According to r2SCAN+rVV10, amorphous Al82Hf18 oxide (remark: a learned potential made the glass; this method failed its lab check; its conductivities tend to be low) has an Allen–Feldman (AF) thermal conductivity at room temperature of 1.20 W/mK and a thermal diffusivity α at room temperature of 0.478 mm²/s. According to r2SCAN+rVV10, glassy lanthanum aluminum oxide (Al/(La+Al) = 0.28) (remark: a learned potential made the glass; this method failed its lab check; its conductivities tend to be low) has an Allen–Feldman (AF) thermal conductivity at room temperature of 0.730 W/mK and a thermal diffusivity α at room temperature of 0.345 mm²/s. At the r2SCAN+rVV10 level, glassy Hf-Si-O-N (cation ratio Hf:Si = 70:30, N/(N+O) = 0.5) (remark: a learned potential made the glass; this method failed its lab check; its conductivities tend to be low) shows an Allen–Feldman (AF) thermal conductivity at room temperature of 0.708 W/mK and a thermal diffusivity α at room temperature of 0.306 mm²/s. At the r2SCAN+rVV10 level, amorphous Si67B21H12 at 2.285 g/cm³ (remark: a learned potential made the glass; this method failed its lab check; its conductivities tend to be low) shows an Allen–Feldman (AF) thermal conductivity at room temperature of 0.681 W/mK and a thermal diffusivity α at room temperature of 0.367 mm²/s. At the r2SCAN+rVV10 level, glassy SiHfLaOx (Si:Hf:La = 38:36:26) (remark: a learned potential made the glass; this method failed its lab check; its conductivities tend to be low) shows an Allen–Feldman (AF) thermal conductivity at room temperature of 0.612 W/mK and a thermal diffusivity α at room temperature of 0.288 mm²/s. At the r2SCAN+rVV10 level, amorphous Ti38Zr28Y21Lu13 oxide (remark: a learned potential made the glass; this method failed its lab check; its conductivities tend to be low) shows an Allen–Feldman (AF) thermal conductivity at room temperature of 0.975 W/mK and a thermal diffusivity α at room temperature of 0.381 mm²/s. According to r2SCAN+rVV10, glassy Si0.871C0.054N0.075:H (7 at.% H, ρ = 2.258 g/cm³) (remark: a learned potential made the glass; this method failed its lab check; its conductivities tend to be low) has an Allen–Feldman (AF) thermal conductivity at room temperature of 0.682 W/mK and a thermal diffusivity α at room temperature of 0.401 mm²/s. At the r2SCAN+rVV10 level, glassy SiBC (atomic ratio Si:B:C = 19:38:43, ρ = 2.527 g/cm³) (remark: a learned potential made the glass; this method failed its lab check; its conductivities tend to be low) shows an Allen–Feldman (AF) thermal conductivity at room temperature of 1.50 W/mK and a thermal diffusivity α at room temperature of 0.686 mm²/s. According to r2SCAN+rVV10, glassy In-Zn-Sn-O (cation ratio In:Zn:Sn = 78:13:9) (remark: a learned potential made the glass; this method failed its lab check; its conductivities tend to be low) has an Allen–Feldman (AF) thermal conductivity at room temperature of 0.817 W/mK and a thermal diffusivity α at room temperature of 0.324 mm²/s. According to r2SCAN+rVV10, glassy P2O5-Al2O3-Na2O-K2O (35 mol% Na2O, 20 mol% Al2O3 and 5 mol% K2O, balance P2O5) (remark: a learned potential made the glass; this method failed its lab check; its conductivities tend to be low) has an Allen–Feldman (AF) thermal conductivity at room temperature of 0.648 W/mK and a thermal diffusivity α at room temperature of 0.313 mm²/s. According to r2SCAN+rVV10, glassy SnMgSiOx (Sn:Mg:Si = 59:21:20) (remark: a learned potential made the glass; this method failed its lab check; its conductivities tend to be low) has an Allen–Feldman (AF) thermal conductivity at room temperature of 0.768 W/mK and a thermal diffusivity α at room temperature of 0.323 mm²/s. According to r2SCAN+rVV10, glassy SnZnGaOx (Sn:Zn:Ga = 65:25:10) (remark: a learned potential made the glass; this method failed its lab check; its conductivities tend to be low) has an Allen–Feldman (AF) thermal conductivity at room temperature of 0.825 W/mK and a thermal diffusivity α at room temperature of 0.325 mm²/s. According to r2SCAN+rVV10, glassy Hf-Al-O-N (cation ratio Hf:Al = 88:12, N/(N+O) = 0.5) (remark: a learned potential made the glass; this method failed its lab check; its conductivities tend to be low) has an Allen–Feldman (AF) thermal conductivity at room temperature of 0.803 W/mK and a thermal diffusivity α at room temperature of 0.328 mm²/s. At the r2SCAN+rVV10 level, amorphous TiO2-doped SiO2 (7 mol% TiO2) (remark: a learned potential made the glass; the cells have voids; this method failed its lab check; its conductivities tend to be low) shows an Allen–Feldman (AF) thermal conductivity at room temperature of 0.922 W/mK and a thermal diffusivity α at room temperature of 0.569 mm²/s. At the r2SCAN+rVV10 level, amorphous Ge21Sb6Se73 (remark: a learned potential made the glass; this method failed its lab check; its conductivities tend to be low) shows an Allen–Feldman (AF) thermal conductivity at room temperature of 0.130 W/mK and a thermal diffusivity α at room temperature of 0.102 mm²/s. At the r2SCAN+rVV10 level, glassy TiLaNbOx (Ti:La:Nb = 48:32:20) (remark: a learned potential made the glass; this method failed its lab check; its conductivities tend to be low) shows an Allen–Feldman (AF) thermal conductivity at room temperature of 0.836 W/mK and a thermal diffusivity α at room temperature of 0.354 mm²/s.